α-gallium nitride, interstitial nitrogen adjacent to substitutional iron on the gallium site, charge 0, spin 2, about Cs symmetry, nucleus: Ga with 4 N at 1.94 to 1.96 Å, 3.18 Å from the atom with the most spin by r2SCAN on HSE06 geometries → ⁶⁹Ga quadrupole coupling constant -6.54 MHz, integrated spin magnetization in the atom's Voronoi volume 0.002 electrons